Computed values

- LuO2(0 1 0) [C2/m, No. 12], film thickness 5.3 Å: optB88-vdW (remark: doubtful: it includes the strain energy of another functional's geometry) surface energy 1.8 J m-2
- MgSn2As2, (11-20) film, about 8 Å thick (on the ordered crystal's own axes), with Pb for the outermost Sn: PBEsol IP 4.5 eV
- Ir2UGe2(1 0 0) [P4/nmm, No. 129], film thickness 6.2 Å: PBEsol (remark: not the ground state) net magnetization 0.4 μB/atom
- Ga2Pd2LaBa, thin (11-20)-oriented layer, approx. thickness 9 Å, Pb instead of the outermost Ga: PBEsol mean density of states in a window of roughly ±0.2 eV centred on E_F 0.734 states/eV per atom
- Mn3RhSe8 [P-3m1, No. 164]: r2SCAN+rVV10 heat of formation -0.6 eV per atom
- In2PdZr(0 0 1) [Cmcm, No. 63], film thickness 13.9 Å: HSE06 (remark: doubtful: it includes the strain energy of another functional's geometry) surface energy 1.5 J m-2
- BiIrP(1 1 0) [P21/c, No. 14], film thickness 8.6 Å: PET-OMat-S (machine-learned potential) surface energy 1.1 J m-2
- SnZrHf2Se8 [P2/m, No. 10], neutral interstitial Li, 24-site supercell, all Δμ = 0 relative to the elemental phases: r2SCAN+D3(BJ) energy of formation -2.2 eV
- ReMoS4 [C2/m, No. 12], nanosheet, 2 monolayers: LDA mean density of states in a window of roughly ±0.2 eV centred on E_F 0.436 states/eV per atom
- VCs2F4(1 0 0) [I4/mmm, No. 139], film thickness 8.5 Å: PBEsol (remark: not the ground state) IP 0.7 eV
- RbFrO4(0 1 0) [C2/m, No. 12], film thickness 8.5 Å: HSEsol (remark: doubtful: it includes the strain energy of another functional's geometry) surface energy 0.1 J m-2
- InSrBa2 [P4mm, No. 99], neutral interstitial C, 32-site supercell, all Δμ = 0 relative to the elemental phases: PET-OMat-S (machine-learned potential) energy of formation 1.2 eV
- HgIn7P4As4 [P1, No. 1], distant pair: HSE06 (remark: doubtful: it includes the strain energy of another functional's geometry) defect pairing energy (negative when pairing is favourable) -0.047 eV
- In6NiRh5 [P2/m, No. 10]: PET-OMat-S (machine-learned potential) (remark: without LO-TO splitting) maximum zone-center phonon frequency (no LO-TO splitting) 192 cm^-1
- CoTiGe2(1 0 0) [P4/nmm, No. 129], film thickness 9.2 Å: LDA vacuum work function 4.7 eV
- Fe2Co3 [R-3m], (10-11) surface, 6.4 Å film: LDA (remark: not the ground state; doubtful: it includes the strain energy of another functional's geometry) surface energy 3.5 J m-2
- Ni2Ru2MoTaSi6 [Cm, No. 8]: MACE-MPA-0 (machine-learned potential) G_H 39.00 GPa, E_VRH 108.5 GPa, ω_max(Γ) of the simulation cell 313.8 cm^-1, TaRuNiSi3–MoRuNiSi3 mixing energy (R3m endmembers as reference) -1.327 meV per atom, polycrystalline Poisson's ratio ν (Hill average) 0.391, longitudinal wave speed c_L in a polycrystal 5.607 km/s
- TaRuPt2 [P4/mmm], Mo substituting for Ta, 1 in 8: rVV10 (remark: doubtful: it includes the strain energy of another functional's geometry) ΔE_sub 1.8 eV
- Cr2BaK2O8 [R-3m, No. 166], substitutional vanadium on the Cr site, 1/4 substitution: r2SCAN a-axis lattice constant 5.730 angstrom, lattice parameter c 21.61 angstrom, average distance from the dopant site to its 4 nearest neighbors 1.712 angstrom, ΔV_atom/V_atom 1.015 %
- NiCoAs [P-62m, No. 189]: PBEsol+DMFT largest paramagnetic-state d-shell local moment at long times 0.277 μB, instantaneous d-shell moment (maximum over sites) 1.431 μB, mass enhancement m*/m 1.540
- Ga2PdY3Mg3 [P31m, No. 157], substitutional La on the Y site, 1/9 substitution: OFR2 (remark: doubtful: it includes the strain energy of another functional's geometry) ΔE_sub 0.3 eV
- Sn2SSe3 [Pmn21, No. 31], neutral Se-on-S antisite, calculated in a cell of 24 atoms: r2SCAN+D3(BJ) average outward displacement of the defect's nearest neighbors 0.021 angstrom, maximum host-atom displacement 0.029 angstrom
- manganese distannide [I4/mcm, No. 140]: PBEsol+DMFT largest paramagnetic-state d-shell local moment at long times 3.000 μB, instantaneous d-shell moment (maximum over sites) 3.285 μB
- ULi2Br6 [C2/m, No. 12]: r2SCAN highest spin moment of any atom 2.067 μB